crystal & space group & method & result \\
\hline
TlLaCd$_{2}$S$_{4}$ & R$\bar{3}$m & r2SCAN+rVV10 & ρ 5.34 g/cm^3; decomposition energy (negative if stable) 47 meV/atom; E$_{coh}$ 3.91 eV atom⁻¹ \\
NiSi$_{3}$P$_{4}$ & I$\bar{4}$2m & DFT-r2SCAN & ρ 3.20 g/cm^3; decomposition energy (negative if stable) -14 meV/atom; E$_{coh}$ 4.32 eV atom⁻¹ \\
ReGeAs & C2/m & DFT-r2SCAN & ρ 11.42 g/cm^3; E$_{coh}$ 4.80 eV atom⁻¹; density of states at the Fermi energy 0.16 per eV per atom \\
CsHP$_{2}$O$_{6}$ & C2 & DFT-r2SCAN & ρ 3.10 g/cm^3; decomposition energy (negative if stable) -35 meV/atom; E$_{coh}$ 4.87 eV atom⁻¹ \\
Pd$_{3}$Ga$_{2}$ & Pnma & DFT-PBE & ρ 10.03 g/cm^3; decomposition energy (negative if stable) 34 meV/atom; E$_{coh}$ 3.88 eV atom⁻¹; density of states at the Fermi energy 0.32 per eV per atom \\
ScNi$_{4}$B & P6/mmm & DFT-r2SCAN & ρ 7.03 g/cm^3; decomposition energy (negative if stable) 12 meV/atom; E$_{coh}$ 5.25 eV atom⁻¹; density of states at the Fermi energy 0.42 per eV per atom \\
Rb2MoF6 & I4/mmm & DFT-PBE & ρ 3.54 g/cm^3; decomposition energy (negative if stable) -29 meV/atom; E$_{coh}$ 4.33 eV atom⁻¹ \\
KAsSeS & Cc & rev-vdW-DF2 & ρ 3.17 g/cm^3; decomposition energy (negative if stable) 2 meV/atom \\